Simulation summary

formula; symmetry; case; expt.; method; E_form [eV per atom]
Ca2Ga2Se2S3; P1, No. 1; -; -; HSE06 hybrid DFT; -1.31
Fe4CoSi; P4/mmm, No. 123; -; -; r2SCAN meta-GGA; -0.16
monoclinic Nb6C5; C2/m; -; -; r2SCAN meta-GGA; -0.70
BiSb24As7S48; Cm, No. 8; -; -; r2SCAN+D4; -0.28
MoRu; Cmmm, No. 65; -; -; r2SCAN meta-GGA; 0.01
AuSbO3; C2/m, No. 12; -; -; r2SCAN meta-GGA; -0.97
VSiO3; C2/c, No. 15; -; -; HSE06 hybrid DFT; -2.75
CeIrZn2; Cmcm; -; -; r2SCAN meta-GGA; -0.58
K2TeSe3; P21/c, No. 14; -; -; r2SCAN+rVV10; -0.83
InSbTe3; P21/m, No. 11; -; -; r2SCAN+rVV10; -0.26
TbRu3B2; P6/mmm, No. 191; -; -; r2SCAN meta-GGA; -0.52
InSiTe3; P-31m, No. 162; -; -; vdW-DF-cx; -0.18
La2Ni2In; Pbam, No. 55; -; -; r2SCAN meta-GGA; -0.45
Mn2SnCl6; P-31m; -; -; r2SCAN+U+rVV10; -1.45
rock-salt baria; Fm-3m, No. 225; -; formation enthalpy -132.3 kcal/mol (298 K); r2SCAN+rVV10; -2.83
Sc4C3; I-43d; no spin; -; r2SCAN meta-GGA; -0.64
SrNi2Ge; P63/mmc, No. 194; -; -; r2SCAN+rVV10; -0.41
CaTi63; Fmm2, No. 42; -; -; DFT (PBEsol); 0.04
SrCa7Zn24O32; P1; -; -; B3LYP; -1.97
CrTiTaO6; P42nm; -; -; r2SCAN+U; -3.02
Co4Al; I4/m, No. 87; -; -; r2SCAN meta-GGA; -0.12
Sc2O2Te; I4/mmm; -; -; r2SCAN meta-GGA; -3.00
SrCoB; P4/nmm, No. 129; -; -; r2SCAN meta-GGA; -0.23
orthorhombic perovskite lanthanum vanadium trioxide; -; -; -; r2SCAN+U+rVV10; -3.28
Heusler Fe2CrAl; -; treated as non-magnetic; -; r2SCAN+rVV10; 0.13
Ba8Sr7CdTi16O48; I4mm, No. 107; -; -; r2SCANh; -3.38
Y12BiIn11S36; Pm, No. 6; -; -; HSE06+D3; -1.46
Sc4Te5Se; C2/m, No. 12; -; -; r2SCAN+rVV10; -1.44
tongbaite (trichromium dicarbide); -; -; formation enthalpy -85.4 kJ/mol, or -0.177 eV/atom (298 K); DFT (PBEsol); -0.21
Fe12CoGe3; Pm-3m, No. 221; -; -; r2SCAN meta-GGA; -0.03
Hf6C5S; C2/m; -; -; r2SCAN meta-GGA; -1.16
K3TaS4; Pnma, No. 62; -; -; r2SCAN+rVV10; -1.48